Simulation summary

formula & symmetry & system & theory & adsorption energy of OH by HSE06+D4 [eV] \\
\hline
NiGeTeO$_{6}$ & P312 & (0001) surface, slab: large & the study of adsorption in HSE06+D4 (starting from r²SCAN's structures) & 1.50 \\
ilmenite-type NiMnO$_{3}$ & - & (0001) surface, slab: large & the study of adsorption in HSE06+D4 (starting from r²SCAN's structures) & 1.26 \\
inverse spinel NiGa$_{2}$O$_{4}$ & P4$_{1}$22 & (110) surface, slab: large & the study of adsorption in HSE06+D4 (starting from r²SCAN's structures) & 0.01 \\
Ba$_{2}$NdTaO$_{6}$ & C2/m & (111) surface & the study of adsorption in HSE06+D4 (starting from r²SCAN's structures) & 0.56 \\
CaCu$_{2}$O$_{4}$ & I4$_{1}$/a & (211) surface, slab: large & the study of adsorption in HSE06+D4 (starting from r²SCAN's structures) & -0.89 \\
MnGaO3 & P-1 & (1-10) surface & the study of adsorption in HSE06+D4 (starting from r²SCAN's structures) & 0.97 \\
h-YInO$_{3}$ & - & (11$\bar{2}$0) surface, slab: large & the study of adsorption in HSE06+D4 (starting from r²SCAN's structures) & 1.38 \\
SrCu2O4 & I41/amd & (001) surface, slab: large & the study of adsorption in HSE06+D4 (starting from r²SCAN's structures) & 2.14 \\